| Formula | Symmetry | System | Theory | Result |
|---|---|---|---|---|
| UCoGa5 | P4/mmm | +1.5% biaxial strain in the (001) plane | DFT (LDA) | average DOS within approximately ±0.2 eV of the Fermi level 0.607 states/eV per atom; ΔE vs. the undeformed cell 5.148 meV/atom; direction-averaged in-plane stress σ_ip (positive for tension) 3.392 GPa |
| Cs2AgGeBr5Cl | I4mm | - | DFT (LDA) | average DOS within approximately ±0.2 eV of the Fermi level 0.113 states/eV per atom |